DFT results

Q: What does r2SCAN give for IrOF4 [I4/m]?
A: The magnetic moment per atom is 0.00 Bohr magnetons per atom.

Task: estimate the r2SCAN+rVV10 result for HfSiF8 [P21].
Answer: formation energy per atom -3.71 eV atom⁻¹

Task: estimate the r2SCAN+rVV10 result for K3Mn5Al3SbO18 [P1].
Answer: formation energy per atom -2.34 eV atom⁻¹

Task: estimate the r2SCAN result for gadolinium disulfide [P21/c].
Answer: largest atom-resolved magnetic moment 6.98 Bohr magnetons, magnetization 0.00 T and ferromagnetic stabilization energy relative to the lowest competing magnetic order -3 meV per magnetic atom

Q: What does r2SCAN give for Mo2FeNi3Si3 [Pnma]?
A: The K_0 is 219 GPa.

Task: estimate the HSE06 result for 2H α-In2Se3 [P63mc].
Answer: theoretical E_gap 1.34 eV
Experimentally, In2Se3 (phase not stated) has a band gap of 1.3 eV (indirect, bulk).

Task: estimate the r2SCAN+rVV10 result for HfZrSnO5 [P21/c].
Answer: atomic volume 13.0 Å^3/atom

Q: What does r2SCAN give for Y5FeRu [Cc]?
A: The K_0 is 53 GPa.

Task: estimate the r2SCAN+rVV10 result for ZrSn2O6 [P21/c].
Answer: formation energy per atom -2.55 eV atom⁻¹

Q: What does r2SCAN give for NbPdZn2 [P4/mmm]?
A: The density is 9.19 g/cm^3, the E_hull (compound itself excluded from the hull) is 42 meV/atom, the cohesive energy per atom is 3.72 eV atom⁻¹ and the total DOS at the Fermi energy is 0.32 per eV per atom.

Q: What does r2SCAN give for RuCu [Pmma]?
A: The formation energy per atom is 0.03 eV atom⁻¹.

Task: estimate the derived from G₀W₀@HSE06 result for chalcopyrite BeSiAs2 [I-42d].
Answer: ΔE_g (G₀W₀ − HSE06) 0.41 eV

Task: estimate the r2SCAN result for Ni3Ga3Sn4 [Im-3m].
Answer: density 7.87 g/cm^3, E_hull (compound itself excluded from the hull) 236 meV/atom, cohesive energy per atom 3.57 eV atom⁻¹ and total DOS at the Fermi energy 0.47 per eV per atom

Task: estimate the r2SCAN result for Co2RuBe3 [C2/m].
Answer: density 7.10 g/cm^3, E_hull (compound itself excluded from the hull) 101 meV/atom, cohesive energy per atom 4.70 eV atom⁻¹ and total DOS at the Fermi energy 0.46 per eV per atom

Q: What does G₀W₀@r2SCAN (with r2SCAN's spin-orbit coupling added) give for ε-indium(II) selenide?
A: The theoretical minimum direct band gap (G0W0+SOC) is 1.39 eV and the theoretical offset of the smallest direct gap above the band gap in G0W0 with SOC is 0.00 eV.

Task: estimate the r2SCAN result for the (111) surface of half-Heusler TiNiGe [F-43m] (no spin).
Answer: surface energy σ 2.10 J m-2